a free-standing (110) film of 6 cation layers cut from rutile (P42/mnm) TiO2, 2×1 cell, bare, doped with 1 Si for Ti per 38 Å² cell, dopants in the second cation layer by r²SCAN+rVV10 (remark: not checked against measurements) -> solution energy (taking up α-cristobalite and giving off rutile TiO2) 0.987 eV per Si, change on doping in the vacuum-level step (face near the dopants minus far face) 0.11 eV